Simulation summary

- free-standing (111) slab of polar orthorhombic (Pca21) HfO$_{2}$ with 2 cation layers, c-axis polarization, per 45 Å² cell: 1 extra OH⁻ on the positive side, 1 extra H⁺ on the negative side: HSE06 on r2SCAN+rVV10 geometries (remark: not checked against measurements; sensitive to the arrangement of H; the k-mesh can miss a band edge) electron affinity (EA) based on the bulk conduction band edge, on the face with positive polarisation charge 1.96 eV, electron affinity from the bulk CBM at the negative polar surface 1.13 eV
- Ni(CO)$_{4}$ on α-cristobalite SiO$_{2}$(101) with 4.9 single silanols per nm², intact molecule, surface coverage 0.61 nm^-2: r2SCAN+rVV10 adsorption-induced deformation energy of the surface 0.08 eV, distortion energy of the adsorbate, E$_{dist}$,ads 0.01 eV, E$_{int}$ between the deformed adsorbate and surface -0.59 eV, nonlocal vdW term of the adsorption energy -0.30 eV
- Y_Ta substitutional defect in amorphous Ta$_{36}$Si$_{14}$N$_{50}$, avg. over sites: DFT (r2SCAN) (remark: not checked against measurements; a learned potential made the glass; only 1 site gave a value) ΔE$_{sub}$, reference: bulk Y, bulk Ta -0.55 eV
- the reaction cyclo[C(CHC)CH(O)CHCCCH]* → cyclo[C(CH)CH(O)CHCCCH]* + C* on Ru(10-11): r2SCAN+rVV10//rev-vdW-DF2 (remark: not checked against measurements) surface reaction energy ΔE, each adsorbate in its own cell -0.51 eV
- N on O's site in amorphous InGaZnO4 of low density (4.75 g/cm³), at an O site originally bonded to Ga at 1.86 Å, Ga at 1.89 Å, In at 2.23 Å: DD-PBE0 (remark: a learned potential made the glass; not checked against measurements, and a related check on crystals missed; one site in one model) incorporation energy of ½N$_{2}$ into the O vacancy (initial charge 0, final charge -1, Fermi energy at the CBM, negative if exothermic) -1.09 eV, incorporation energy of ½N$_{2}$ into the O vacancy (initial charge +2, final charge -1, Fermi energy at the CBM, negative if exothermic) -2.70 eV
- Si$_{36}$F$_{8}$O$_{68}$ model of FSG (SiOF) containing 7 atom % F, reaction Si-F + HBr → Si-Br + HF of one molecule with one Si-F bond, lowest among the bonds of this kind examined: PBE0-D3(BJ) on r2SCAN+rVV10 geometries (remark: barely checked against measurements; the glass is a bond-switching model; probably about 0.2 eV too low, to judge by coupled cluster on molecules) barrier height ΔE‡ relative to the infinitely separated molecule and glass 1.43 eV
- bare TiSi$_{2}$ (C54) (001), reaction HfCl4 → HfCl3* + Cl* at a full inhibitor layer of 3-hexyne (bound by hexyne → C6H9* + H*; 2.6 per nm²), supercell area 1.57 nm², p$_{gas}$ = 10 Pa: transition-state theory on optB88-vdW//r2SCAN+rVV10 (remark: not checked against measurements; an unconfirmed saddle; other bonds change too; the product can fall back, so it assumes a further step that takes 1 s; the slab has a lower form; with estimated vibrations) log₁₀ of the net reaction rate per surface site (s⁻¹) at 150 °C, side reactions ignored -22.7, log₁₀ of the net reaction rate per surface site (s⁻¹) at 250 °C, side reactions ignored -21.0, log₁₀ of the net reaction rate per surface site (s⁻¹) at 350 °C, side reactions ignored -19.8
- Mo (molybdenum) [Im$\bar{3}$m, no. 229], under (112)[11$\bar{1}$] shear, all other stress components relaxed: DFT (r2SCAN) energy increase ΔE relative to the unsheared crystal at 1.4% shear strain 1.3 meV/atom, energy increase ΔE relative to the unsheared crystal at 3.5% shear strain 8.1 meV/atom, energy increase ΔE relative to the unsheared crystal at 7% shear strain 32.0 meV/atom, energy increase ΔE relative to the unsheared crystal at 10.5% shear strain 69.4 meV/atom, energy increase ΔE relative to the unsheared crystal at 14% shear strain 116.9 meV/atom, energy increase ΔE relative to the unsheared crystal at 17.5% shear strain 171.1 meV/atom
- thiophene adsorbed on bare Co(0001), coverage 1.19 per nm², intact: r2SCAN+rVV10 (remark: this method missed its lab check; at best metastable, as a reacted form is lower in r2SCAN+rVV10) E$_{slab}$+ads − E$_{slab}$ − E$_{ads}$,free -1.76 eV
- one manganese adatom on free-standing graphene bearing a Stone-Wales defect: HSE06+rVV10 on r2SCAN+rVV10 geometries (remark: not checked against measurements; assumes that the spin changes freely) E$_{b}$ for penetration through the sheet, from the landing site 4.42 eV
- β-trisilicon tetranitride, oxygen–silicon complex (ON–SiN), ground-state structure at each charge state q: hybrid DFT (HSE06) (remark: not checked against measurements) lowest principal elastic dipole moment at charge 0 (positive sign: defect expands the lattice) 3.3 eV, middle principal value of the elastic dipole tensor P$_{ij}$ at q = 0 (positive = expands the crystal) 21.3 eV, largest principal value of the elastic dipole tensor in charge state 0 (positive for lattice expansion) 27.0 eV
- Si(110) surface with all other sites capped by H, band of the bend of GeH bonded to three Si (2 modes per cell) at the reacting site before the step Cl* + H* → HCl(g) (at two bonded surface atoms (Si-Cl and Ge-H)), slab model with a cell area of 1.3 nm²: DFT (PBEsol) (remark: not checked against measurements) I$_{IR}$ per cell (E ⊥ surface) 1.0 km/mol